DFT results

At the HSE06 hybrid DFT level, Pd on Al's site in ScAl7N8 [Cm] (an ordered alloy, on the 2a site with 4 N neighbours at a mean 1.91 Å, with the pure elements as reservoirs) (remark: a hybrid suits this metal reservoir poorly; not checked against measurements) shows a formation energy with Fermi level at valence band top (charge -2) of 12.33 eV and a formation energy with Fermi level at valence band top (charge -3) of 16.50 eV.

According to HSE06 hybrid DFT, a N substitutional on O in m-HfO₂ (Wyckoff position 4e, coordinated by 3 Hf and 1 O at 2.19 Å on average, Δμ_i = 0 for all elements (elemental references)) (remark: an unsure finite-size correction; not checked against measurements) has a formation energy with Fermi level at valence band top (charge +5) of -0.74 eV.

At the r2SCAN+rVV10 with HSE06 band edges level, interstitial P in Al4Sb3As [P-43m] (an ordered alloy, in the growth that favours it most, with chemical potentials relative to the elements of -0.98 eV for P) (remark: a lower state may be missing; not checked against measurements) shows a formation energy with Fermi level at valence band top (charge +2) of 2.46 eV, a formation energy with Fermi level at valence band top (charge +1) of 2.61 eV, a formation energy with Fermi level at valence band top (charge 0) of 3.26 eV, a formation energy with Fermi level at valence band top (charge -1) of 3.84 eV and a formation energy with Fermi level in mid gap of 3.13 eV.

At the r2SCAN with HSE06 band edges level, an interstitial Cu atom in hafnon (HfSiO₄) (best-case growth conditions for incorporation, μ_Cu = 0 eV with the elemental standard state as zero) (remark: a lower state may be missing; an unsure finite-size correction; not checked against measurements) shows a formation energy with Fermi level at valence band top (charge +3) of -2.49 eV.

According to r2SCAN with HSE06 band edges, P on O's site in ZnInGaO4 [R3m] (on the 3a site with 3 Ga neighbours at a mean 1.91 Å, in the growth that favours it most, with chemical potentials relative to the elements of -1.35 eV for P and -3.07 eV for O) (remark: a lower state may be missing; an unsure finite-size correction; not checked against measurements) has a formation energy with Fermi level at valence band top (charge +6) of -7.58 eV, a formation energy with Fermi level at valence band top (charge +5) of -7.10 eV and a formation energy with Fermi level in mid gap of 0.47 eV.

At the HSE06 hybrid DFT level, a Br substitutional on O in sapphire (Al₂O₃) (μ_i = μ_i(pure element) for every species) (remark: a lower state may be missing; not checked against measurements) shows a formation energy with Fermi level at valence band top (charge -1) of 20.02 eV.

According to r2SCAN with HSE06 band edges, a Ti substitutional on Sn in inverse spinel SnZn₂O₄ [P4₁22] (under the most favourable growth conditions for the dopant, Δμ_Ti = -7.87 eV and Δμ_Sn = -3.41 eV relative to the elemental phases) (remark: not checked against measurements) has a formation energy with Fermi level at valence band top (charge 0) of 0.20 eV and a formation energy with Fermi level in mid gap of 0.20 eV.

At the r2SCAN with HSE06 band edges level, an interstitial Ta atom in Al₃InAs₄ [P4̄3m] (ordered alloy, at the chemical-potential limit that minimizes the defect formation energy, μ_Ta = -0.49 eV referenced to the element) (remark: a lower state may be missing; not checked against measurements) shows a formation energy with Fermi level at valence band top (charge +2) of 2.16 eV, a formation energy with Fermi level at valence band top (charge +1) of 3.27 eV, a formation energy with Fermi level at valence band top (charge 0) of 4.82 eV, a formation energy with Fermi level at valence band top (charge -1) of 6.85 eV and a formation energy with Fermi level in mid gap of 4.31 eV.

According to r2SCAN+rVV10 with HSE06 band edges + a hydrogenic model with r2SCAN's band mass, Er on Zn's site in MgZnSe2 [P-4m2] (an ordered alloy, with chemical potentials relative to the elements of 0 eV for Er and 0 eV for Zn) (remark: the guest's 4f shell is frozen; not checked against measurements) has a formation energy with Fermi level at valence band top (charge 0) of -0.71 eV.

At the r2SCAN with HSE06 band edges level, a C substitutional on N in Al₇GaN₈ [Cm] (ordered alloy, 2a site coordinated by 3 Al and 1 Ga at an average distance of 1.91 Å, under the growth conditions most favorable for this defect, Δμ_C = 0 eV and Δμ_N = -1.3 eV relative to the elemental phases) (remark: not checked against measurements) shows a formation energy with Fermi level at valence band top (charge +2) of 2.69 eV, a formation energy with Fermi level at valence band top (charge +1) of 2.76 eV and a formation energy with Fermi level at valence band top (charge -1) of 5.29 eV.

At the r2SCAN with HSE06 band edges + a polaron self-interaction correction level, a Cd substitutional on Nb in trigonal NbLiO₃ (under the most favourable growth conditions for the dopant, Δμ_Cd = -1.44 eV and Δμ_Nb = -7.72 eV relative to the elemental phases) (remark: not checked against measurements) shows a formation energy with Fermi level at valence band top (charge -2) of 8.33 eV.

According to r2SCAN+rVV10 with HSE06 band edges, a Sn substitutional on Bi in rhombohedral Bi₂Se₃ [R3̄m] (under the most favourable growth conditions for the dopant, Δμ_Sn = -0.58 eV and Δμ_Bi = -0.53 eV relative to the elemental phases) (remark: not checked against measurements) has a formation energy with Fermi level at valence band top (charge +1) of -0.12 eV, a formation energy with Fermi level at valence band top (charge 0) of 0.37 eV, a formation energy with Fermi level at valence band top (charge -1) of 0.82 eV and a formation energy with Fermi level in mid gap of 0.29 eV.

According to r2SCAN+rVV10 with HSE06 band edges, Er on Ge's site in Ge4SeS3 [P-1] (an ordered alloy, on the 2i site with 3 S neighbours at a mean 2.44 Å, in the growth that favours it most, with chemical potentials relative to the elements of -5.03 eV for Er and 0 eV for Ge) (remark: the guest's 4f shell is frozen; not checked against measurements) has a formation energy with Fermi level at valence band top (charge +1) of 0.45 eV and a formation energy with Fermi level in mid gap of 1.26 eV.

According to r2SCAN with HSE06 band edges, a Bi substitutional on Al in luzonite-type AlGa₃As₄ (alloy with ordered site occupancies, growth conditions best suited to forming the defect, μ_Bi − μ_Bi(elemental) = 0 eV, μ_Al − μ_Al(elemental) = -1.2 eV) (remark: not checked against measurements) has a formation energy with Fermi level at valence band top (charge +2) of 0.54 eV, a formation energy with Fermi level at valence band top (charge +1) of 0.90 eV, a formation energy with Fermi level at valence band top (charge 0) of 1.81 eV, a formation energy with Fermi level at valence band top (charge -1) of 3.94 eV, a formation energy with Fermi level at valence band top (charge -2) of 5.92 eV and a formation energy with Fermi level in mid gap of 1.74 eV.

According to r2SCAN+rVV10 with HSE06 band edges, Si on Sb's site in Al2SbAs [P-4m2] (an ordered alloy, in the growth that favours it most, with chemical potentials relative to the elements of 0 eV for Si and -0.48 eV for Sb) (remark: not checked against measurements) has a formation energy with Fermi level at valence band top (charge 0) of 1.16 eV, a formation energy with Fermi level at valence band top (charge -1) of 1.26 eV and a formation energy with Fermi level in mid gap of 0.60 eV.

At the HSE06 hybrid DFT level, interstitial Mn in MgAl2O4 spinel [Fd-3m] (with the pure elements as reservoirs) (remark: a lower state may be missing; a hybrid suits this metal reservoir poorly; not checked against measurements) shows a formation energy with Fermi level at valence band top (charge 0) of 7.92 eV.